DFT results

| Formula | System | Method | Remark | Result |
|---|---|---|---|---|
| amorphous indium-gallium oxide (1:2 In:Ga) | Ga atom (bonded to 6 O; to 4 O without the defect; 2.92 Å from the defect) at interstitial H (charge +1; as a hydroxyl; nearest metals Ga at 2.3 Å, Ga at 2.7 Å, In at 2.7 Å, Ga at 2.8 Å and Ga at 2.9 Å) | DFT (r2SCAN) | such values missed their lab check; a learned potential made the glass; includes a lasting rearrangement of the glass | quadrupole coupling C_Q of ⁷¹Ga -11.5 MHz; field-gradient asymmetry η 0.33 |
| amorphous gallium-zinc oxide (5:1 Ga:Zn) | Ga atom (bonded to 4 O; to 5 O without the defect; 2.13 Å from the defect) at an O vacancy holding one H (charge +1; as H on metal; the missing O was bonded to 3 Ga; nearest metals Ga at 1.9 Å, Ga at 2.0 Å, Ga at 2.1 Å, Ga at 3.0 Å and Ga at 3.5 Å) | HSE06 on r2SCAN geometries | such values missed their lab check; a learned potential made the glass | quadrupole coupling C_Q of ⁷¹Ga -22.9 MHz |
| amorphous Ga-Zn oxide (Ga:Zn = 2:1) | Ga atom (bonded to 4 O; 3.81 Å from the defect) at an O vacancy (charge +2; the missing O was bonded to 2 Ga and 1 Zn; nearest metals Ga at 2.0 Å, Ga at 2.4 Å, Zn at 2.9 Å, Ga at 3.0 Å and Zn at 3.7 Å) | DFT (r2SCAN) | such values missed their lab check; a learned potential made the glass; includes a lasting rearrangement of the glass | quadrupole coupling C_Q of ⁷¹Ga 22.5 MHz; field-gradient asymmetry η 0.43 |
| amorphous indium-gallium oxide (1:5 In:Ga) | Ga atom (neighbours O at 1.79, 1.83, 1.84 and 1.86 Å; nearest metal Ga at 2.71 Å; 2.2 Å from the defect) at an O vacancy (charge +2; the missing O was bonded to 1 In and 2 Ga; nearest metals Ga at 2.2 Å, Ga at 2.4 Å, Ga at 2.8 Å, Ga at 2.8 Å and In at 2.9 Å) | LAK on r2SCAN geometries | such values missed their lab check; a learned potential made the glass | quadrupole coupling C_Q of ⁷¹Ga -12.4 MHz; field-gradient asymmetry η 0.81 |